Computed values

crystal & space group & method & volume per atom [Å³/atom] \\
\hline
Al1 C2 W2 Zr1 & P6$_3$/mmc & r²SCAN & 13.1 \\